Computed values

[PBE] Ta3W4Al (Imm2): volumetric mass density = 16.17 g/cc, cohesive energy (E_coh) = 7.72 eV/atom, N(EF) = 0.51 per eV per atom
[r²SCAN+rVV10] CsKPt3Se4 (Fdd2): volumetric mass density = 7.30 g/cc, energy relative to competing phases = 32 meV/atom, cohesive energy (E_coh) = 4.20 eV/atom
[r²SCAN] MnPtBe intermetallic (P4/nmm, no. 129): volumetric mass density = 10.42 g/cc, energy relative to competing phases = 125 meV/atom, cohesive energy (E_coh) = 4.75 eV/atom, N(EF) = 0.35 per eV per atom
[PBE] ZrVAs (zirconium vanadium arsenide) (I4/mmm, no. 139): volumetric mass density = 7.16 g/cc, energy relative to competing phases = 7 meV/atom, cohesive energy (E_coh) = 5.70 eV/atom, N(EF) = 0.67 per eV per atom
[rev-vdW-DF2] LiB3O4F2 (P-4): volumetric mass density = 2.23 g/cc, energy relative to competing phases = 160 meV/atom
[r²SCAN] SrZn2Ge2 (strontium zinc germanide) (I4/mmm, no. 139): volumetric mass density = 5.96 g/cc, energy relative to competing phases = -14 meV/atom, cohesive energy (E_coh) = 2.92 eV/atom, N(EF) = 0.17 per eV per atom
[r²SCAN] aluminium arsenate (P2_12_12, no. 18): volumetric mass density = 5.22 g/cc, energy relative to competing phases = 62 meV/atom, cohesive energy (E_coh) = 5.08 eV/atom; vs lab value: AlAsO4 (trigonal, P3121): density = 3.25 g/cm³ (298 K)
[r²SCAN+rVV10] Na2Ti(BO3)2 (R-3m): volumetric mass density = 3.09 g/cc, energy relative to competing phases = 18 meV/atom, cohesive energy (E_coh) = 6.06 eV/atom
[r²SCAN+rVV10] L21 Ni2MgSb: volumetric mass density = 7.75 g/cc, energy relative to competing phases = 116 meV/atom, cohesive energy (E_coh) = 3.82 eV/atom, N(EF) = 0.38 per eV per atom
[r²SCAN] Si7H10 (R3, no. 146): volumetric mass density = 1.14 g/cc, energy relative to competing phases = 60 meV/atom, cohesive energy (E_coh) = 3.24 eV/atom
[r²SCAN] Tm3Pd4Ge4 (thulium palladium germanide) (Immm, no. 71): volumetric mass density = 10.19 g/cc, energy relative to competing phases = -13 meV/atom, N(EF) = 0.57 per eV per atom
[r²SCAN] HfGeTe (P4/nmm): volumetric mass density = 8.90 g/cc, energy relative to competing phases = -26 meV/atom, N(EF) = 0.21 per eV per atom; vs lab value: density = 9.88 g/cm³ (tetragonal, X-ray density)
[r²SCAN] EuTiF6 (europium titanium fluoride) (Fm-3m, no. 225): volumetric mass density = 3.39 g/cc, energy relative to competing phases = 6 meV/atom, cohesive energy (E_coh) = 5.41 eV/atom
[r²SCAN] MnCrS2 (manganese chromium sulfide) (C2/m, no. 12): volumetric mass density = 4.27 g/cc, energy relative to competing phases = 64 meV/atom, cohesive energy (E_coh) = 4.11 eV/atom, N(EF) = 0.23 per eV per atom
[r²SCAN] Li4Ba3As4 (lithium barium arsenide) (Immm, no. 71): volumetric mass density = 4.58 g/cc, energy relative to competing phases = -16 meV/atom, cohesive energy (E_coh) = 3.29 eV/atom
[r²SCAN] tetragonal beta-bismuth trioxide: volumetric mass density = 8.91 g/cc, energy relative to competing phases = 8 meV/atom, cohesive energy (E_coh) = 3.89 eV/atom; vs lab value: density = 9.14 g/cm³ (β, tetragonal); Bi2O3 (P21/c): cohesive energy = 1735.6 kJ/mol (298.15 K, enthalpy of atomisation at 298 K)
[r²SCAN] Mg3TiH8 (Pm-3m): volumetric mass density = 2.15 g/cc, energy relative to competing phases = 65 meV/atom, cohesive energy (E_coh) = 2.64 eV/atom
[r²SCAN+rVV10] magnesium indium selenide (I-42m, no. 121): volumetric mass density = 4.82 g/cc, cohesive energy (E_coh) = 3.46 eV/atom
[PBE] Cs3MnS4 (cesium manganese sulfide) (P-42_1c, no. 114): volumetric mass density = 3.30 g/cc, energy relative to competing phases = 19 meV/atom, cohesive energy (E_coh) = 3.23 eV/atom
[r²SCAN] NaAg4 intermetallic (P2_1/m, no. 11): volumetric mass density = 7.06 g/cc, energy relative to competing phases = 86 meV/atom, cohesive energy (E_coh) = 2.47 eV/atom, N(EF) = 0.27 per eV per atom
[r²SCAN] TaCuSi2 (tantalum copper silicide) (P4/nmm, no. 129): volumetric mass density = 9.00 g/cc, energy relative to competing phases = -1 meV/atom, cohesive energy (E_coh) = 5.66 eV/atom, N(EF) = 0.16 per eV per atom
[r²SCAN] CaHgSn intermetallic (P6_3mc, no. 186): volumetric mass density = 7.56 g/cc, energy relative to competing phases = -58 meV/atom, cohesive energy (E_coh) = 2.54 eV/atom, N(EF) = 0.12 per eV per atom
[r²SCAN+U] TiIn3Cl2F4 (P4/mmm, no. 123): volumetric mass density = 4.19 g/cc, energy relative to competing phases = 67 meV/atom
[r²SCAN] Li4InF7 (lithium indium fluoride) (F-43m, no. 216): volumetric mass density = 3.01 g/cc, energy relative to competing phases = 17 meV/atom, cohesive energy (E_coh) = 4.28 eV/atom
[r²SCAN] epsilon-tetramanganese nitride: volumetric mass density = 6.19 g/cc, energy relative to competing phases = -17 meV/atom, cohesive energy (E_coh) = 3.85 eV/atom, N(EF) = 0.44 per eV per atom; vs lab value: density = 6.789 g/cm³ (X-ray density)
[PBE] FeB-type YNi (Pnma): volumetric mass density = 6.04 g/cc, energy relative to competing phases = -49 meV/atom, cohesive energy (E_coh) = 4.92 eV/atom, N(EF) = 0.80 per eV per atom
[r²SCAN] Be2Ba3Si2O9 (C2, no. 5): volumetric mass density = 4.51 g/cc, energy relative to competing phases = 85 meV/atom, cohesive energy (E_coh) = 6.12 eV/atom
[r²SCAN+D4] Te18Cl2 (C2): volumetric mass density = 5.36 g/cc
[r²SCAN+U] MnV2O4 (manganese vanadium oxide) (I4_1/a, no. 88): volumetric mass density = 4.72 g/cc, energy relative to competing phases = -64 meV/atom; vs lab value: MnV2O4 (cubic spinel, Fd-3m): density = 4.76 g/cm³ (pycnometry)
[r²SCAN+rVV10] K4NaAs2 (potassium sodium arsenide) (R-3m, no. 166): volumetric mass density = 1.93 g/cc, energy relative to competing phases = 149 meV/atom, cohesive energy (E_coh) = 1.93 eV/atom, N(EF) = 1.33 per eV per atom
[r²SCAN+U] CrK2Cl4F2 (C2/m, no. 12): volumetric mass density = 2.48 g/cc
[r²SCAN] NaWF7 (sodium tungsten fluoride) (R3, no. 146): volumetric mass density = 4.25 g/cc, cohesive energy (E_coh) = 4.63 eV/atom